compound	system	theory	remark	result
Hf(OtBu)4 adsorbed on Mo(110), with half a layer of O in threefold hollows (2×1)	molecular adsorbate, areal density 0.55 nm⁻²	rev-vdW-DF2	at best metastable, as a reacted form is lower in r2SCAN+rVV10	shortest bond length between an Hf atom of the adsorbate and an O atom of the surface 2.11 Å
Hf(OMe)4 adsorbed on α-cristobalite SiO2(101) with 4.9 single silanols per nm²	molecular adsorbate, areal density 0.61 nm⁻²	r2SCAN+rVV10	-	shortest bond length between an Hf atom of the adsorbate and an O atom of the surface 2.38 Å; shortest hydrogen bond donated by surface O-H groups, H···O distance 1.51 Å; largest Δd(Hf-O) on adsorption 0.145 Å; largest Δd(C-O) on adsorption 0.031 Å
HfBr4 on clean RuO2(110)	molecular adsorbate, areal density 0.85 nm⁻²	rev-vdW-DF2	partly dissociated, with a bond stretched by over 18%; at best metastable, as a reacted form is lower in r2SCAN+rVV10	shortest bond length between an Hf atom of the adsorbate and an O atom of the surface 2.08 Å
Hf(NEtMe)4 adsorbed on bare Cu2O(111)	molecular adsorbate, areal density 0.81 nm⁻²	r2SCAN+rVV10	-	shortest bond length between an Hf atom of the adsorbate and an O atom of the surface 2.13 Å; shortest bond length between an N atom of the adsorbate and an Cu atom of the surface 1.94 Å; largest Δd(Hf-N) on adsorption 0.275 Å; largest Δd(C-N) on adsorption 0.039 Å; largest Δd(C-H) on adsorption 0.026 Å
HfF4 on θ = 0.5 ML O (threefold hollows, 2×1) on W(110)	molecular adsorbate, areal density 0.88 nm⁻²	vdW-DF2	-	shortest bond length between an Hf atom of the adsorbate and an O atom of the surface 2.33 Å
HfBr4 adsorbed on Ru(0001)-(2×2)-O with 0.25 ML O in hcp hollows	molecular adsorbate, areal density 0.99 nm⁻²	vdW-DF2	partly dissociated, with a bond stretched by over 18%; a bond of the surface opens	shortest bond length between an Hf atom of the adsorbate and an O atom of the surface 1.94 Å
HfI4 adsorbed on TiN(111), with a full layer of O in the places of the next N	coverage 1.08 per nm², intact	rev-vdW-DF2	an idealized termination; at best metastable, as a reacted form is lower in r2SCAN+rVV10; a bond of the surface opens	shortest bond length between an Hf atom of the adsorbate and an O atom of the surface 2.01 Å
HfCl4 adsorbed on AlN(0001) with OH on 3/4 of the top Al atoms and H2O on the remaining 1/4	molecular adsorbate, areal density 1.00 nm⁻²	r2SCAN+rVV10	the slab has an unscreened polarization field; the surface is metastable, as it has a lower form; at best metastable, as a reacted form is lower in r2SCAN+rVV10; a bond of the surface opens	shortest bond length between an Hf atom of the adsorbate and an O atom of the surface 2.17 Å; d_min(H···Cl) for O-H···Cl hydrogen bonds donated by the surface 1.96 Å; largest Δd(Hf-Cl) on adsorption 0.349 Å
Hf(OMe)4 adsorbed on hydroxylated α-Al2O3(0001), with 15.3 bridging OH per nm²	molecular adsorbate, areal density 0.73 nm⁻²	r2SCAN+rVV10	-	shortest bond length between an Hf atom of the adsorbate and an O atom of the surface 2.38 Å; shortest hydrogen bond donated by surface O-H groups, H···O distance 1.53 Å; largest Δd(Hf-O) on adsorption 0.134 Å; largest Δd(C-O) on adsorption 0.022 Å
HfCl4 on p(2×2)-O/Ir(111), 0.25 ML O in fcc hollows	molecular adsorbate, areal density 0.98 nm⁻²	rev-vdW-DF2	-	shortest bond length between an Hf atom of the adsorbate and an O atom of the surface 2.13 Å